Ru-rich APB in CsCl-structure RuAl, boundary plane (1 1 1), APB vector 1/2[1 -1 1] | RPBE (remark: not checked against measurements) | antiphase boundary energy at the chemical potential of elemental Al 1.959 J/m^2
Ir-rich APB in CsCl-structure IrAl, boundary plane (1 0 0), APB vector 1/2[1 -1 1] | r2SCAN (remark: not checked against measurements) | antiphase boundary energy at the chemical potential of elemental Al 4.595 J/m^2
Al-rich APB in CsCl-structure NiAl, boundary plane (1 0 0), APB vector 1/2[1 -1 1] | PBEsol (remark: not checked against measurements) | antiphase boundary energy at the chemical potential of elemental Al 0.253 J/m^2
Al-rich APB in CsCl-structure ScAl, boundary plane (1 0 0), APB vector 1/2[1 -1 1] | RPBE (remark: not checked against measurements) | antiphase boundary energy at the chemical potential of elemental Al 0.482 J/m^2
antiphase boundary on (0 0 1) with displacement vector 1/2[1 0 0] in fluorite AuAl2 | RPBE (remark: not checked against measurements) | antiphase boundary (APB) energy 0.618 J/m^2
Ni-rich antiphase boundary on (1 1 1) with displacement vector 1/2[1 0 0] in fluorite NiSi2 | RPBE (remark: not checked against measurements) | antiphase boundary energy at the chemical potential of elemental Si 1.194 J/m^2
the antiphase boundary on (0 0 1) with displacement vector 1/2[1 0 0] in fluorite PtAl2 | r2SCAN (remark: not checked against measurements) | antiphase boundary (APB) energy 0.486 J/m^2